DFT results

Formula & Space group & Method & ΔEf [eV atom⁻¹] \\
\hline
SnZrK2Te4 & C2/c & r²SCAN+rVV10 & -0.9 \\
LaSeF & P63/mmc & r²SCAN+rVV10 & -3.4 \\